First-principles data

Task: estimate the optB88-vdW result for Mg2NiN2 (Fmmm).
Answer: magnetic moment per atom 0.00 Bohr magnetons per atom

Task: estimate the HISS result for tetragonal Ni2CoSc3 (P4/mmm).
Answer: magnetic moment per atom 0.24 Bohr magnetons per atom

Task: estimate the rVV10 result for Hf2SnVSe8 (P3m1).
Answer: magnetic moment per atom 0.09 Bohr magnetons per atom

Task: estimate the PBEsol+SOC result for CdCoOS (P4/nmm).
Answer: magnetic moment per atom 0.22 Bohr magnetons per atom

Q: What does N12-SX give for trigonal MoNbSeTe3 (P3m1) (ε_biax = -1.5% in the (0001) plane)?
A: The magnetic moment per atom is 0.08 Bohr magnetons per atom.

Task: estimate the TPSS result for tetragonal Mn2La4Ca2ON (I4/mmm).
Answer: magnetic moment per atom 0.75 Bohr magnetons per atom

Task: estimate the r²SCAN result for Y2NiAuC (P4/mmm) (on the lattice of Y2NiCuC).
Answer: magnetic moment per atom 0.00 Bohr magnetons per atom

Q: What does MS-B86bl give for tetragonal Ti2Ba3Te6 (I4/mmm)?
A: The magnetic moment per atom is 0.17 Bohr magnetons per atom.

Task: estimate the r²SCAN result for cubic PtCo3N (Pm-3m) (ε_biax = -1% in the (001) plane).
Answer: magnetic moment per atom 1.11 Bohr magnetons per atom

Task: estimate the GGA-PBEsol result for monoclinic AlZnFe3Ca (P2/m).
Answer: magnetic moment per atom 0.91 Bohr magnetons per atom

Task: estimate the HSE result for rhombohedral FeLaO3 (ε_biax = +2.4% in the (0001) plane).
Answer: magnetic moment per atom 1.00 Bohr magnetons per atom
Measurements on unstrained FeLaO3 (orthorhombic perovskite, Pnma) find a saturation moment per atom of 0.0088 μB (single crystal, in a saturating field, weak ferromagnetic moment of canted antiferromagnet, bulk).

Task: estimate the PBEsol+SOC result for tetragonal CuAu3Mn2 (P4/mmm).
Answer: magnetic moment per atom 0.00 Bohr magnetons per atom

Task: estimate the DD-r2SCANH result for tetragonal MnK2Cl4Br2 (I4/mmm) (ε_biax = +1.2% in the (001) plane).
Answer: magnetic moment per atom 0.33 Bohr magnetons per atom

Q: What does BLYP give for MoPt2Ni (P4/mmm)?
A: The magnetic moment per atom is 0.23 Bohr magnetons per atom.

Task: estimate the r²SCAN result for monoclinic AgCrSe4 (P2/m).
Answer: magnetic moment per atom 0.00 Bohr magnetons per atom

Q: What does rVV10 give for Mg2V2I3Br5 (Cm) (remark: not the ground state)?
A: The magnetic moment per atom is 0.50 Bohr magnetons per atom.

Task: estimate the HSE result for SrCuO6I (P312) (+0.75% uniaxial strain along [1-100]) (remark: doubtful: two programs disagree under PBEsol).
Answer: magnetic moment per atom 0.22 Bohr magnetons per atom

Task: estimate the r2SCAN+rVV10 result for trigonal VZrSe2Te2 (P3m1).
Answer: magnetic moment per atom 0.20 Bohr magnetons per atom

Task: estimate the GGA-PBEsol result for cubic RuMo (Pm-3m) (remark: doubtful).
Answer: magnetic moment per atom 0.31 Bohr magnetons per atom

Task: estimate the r2SCAN+SOC result for tetragonal Li3Ti2Hf (P4/mmm).
Answer: magnetic moment per atom 0.33 Bohr magnetons per atom

Task: estimate the r²SCAN result for alpha-VSr2O4 (I4/mmm) (ε_biax = +0.8% in the (100) plane).
Answer: magnetic moment per atom 0.14 Bohr magnetons per atom

Task: estimate the r2SCAN+rVV10 result for monoclinic FeRbSe2 (C2/c).
Answer: magnetic moment per atom 0.00 Bohr magnetons per atom

Q: What does GGA-PBEsol give for tetragonal PtMnO4 (I41md) (remark: not the ground state)?
A: The magnetic moment per atom is 0.49 Bohr magnetons per atom.

Task: estimate the r²SCAN result for tetragonal copper nitroprusside (CuFeC5N6O) (ε_biax = -2.4% in the (001) plane).
Answer: magnetic moment per atom 0.07 Bohr magnetons per atom

Task: estimate the r²SCAN result for hexagonal GaNiO3 (P63/mmc) (ε_biax = +1% in the (11-20) plane).
Answer: magnetic moment per atom 0.20 Bohr magnetons per atom

Task: estimate the r²SCAN result for orthorhombic Pd8CuCo (Cmmm).
Answer: magnetic moment per atom 0.46 Bohr magnetons per atom

Q: What does PBEsol+SOC give for tetragonal MoKCs2BrF5 (I4mm) (ε_biax = -3% in the (001) plane)?
A: The magnetic moment per atom is 0.30 Bohr magnetons per atom.

Task: estimate the HSE result for tetragonal Cu4Ti3 (I4/mmm) (ε_biax = -1% in the (001) plane).
Answer: magnetic moment per atom 0.09 Bohr magnetons per atom

Q: What does GGA-PBEsol give for cubic VZr2Ti (F-43m)?
A: The magnetic moment per atom is 0.39 Bohr magnetons per atom.

Q: What does AM05 give for V2CN (P3m1) (on the lattice of Ta2CN)?
A: The magnetic moment per atom is 0.40 Bohr magnetons per atom.

Task: estimate the HSEsol result for orthorhombic Ni2Fe2PdCr (Imm2) (remark: not the ground state).
Answer: magnetic moment per atom 2.04 Bohr magnetons per atom

Q: What does LDA give for Ti4Zn3Hg (I4/mmm)?
A: The magnetic moment per atom is 0.00 Bohr magnetons per atom.